crystal & space group & functional & optical anisotropy Δn & RI \\
\hline
Ba$_{3}$Lu$_{4}$O$_{9}$ & R3, #146 & r²SCAN, of the electrons alone, at long wavelengths & 0.035 & 2.003 \\